First-principles data

The (310) surface of Cu3In3O8 [C2/m] was studied in DFT-r2SCAN, where its surface energy γ equals 0.9 J m⁻².
Within DFT-r2SCAN, an orthorhombic Mo$_3$Mn$_3$B$_4$(102) slab [Amm2] is found to have a surface energy γ of 3.1 J m⁻².
Within r²SCAN+rVV10, a tetragonal ZnGaAlS$_4$(103) slab [I$\bar{4}$] is found to have a surface energy γ of 0.9 J m⁻².
a hexagonal LaNiSb(10$\bar{1}$3) slab [P6$_3$/mmc] (ISPIN = 1) was studied in DFT-r2SCAN, where its surface energy γ equals 1.0 J m⁻².
Within r²SCAN+rVV10, a (100) slab of tetragonal ZnSO$_4$ (zinc(II) sulfate) [I$\bar{4}$] is found to have a surface energy γ of 0.6 J m⁻².
Within DFT-r2SCAN, the (211) surface of Ti4WIr3 [Im-3m] is found to have a surface energy γ of 2.6 J m⁻².
a monoclinic ScHf$_5$N$_5$(010) slab [C2/m] was studied in DFT (LDA), where its surface energy γ equals 1.9 J m⁻².
Within DFT-PBEsol, a tetragonal LaPt$_2$Al$_2$(101) slab [P4/nmm] is found to have a surface energy γ of 1.4 J m⁻².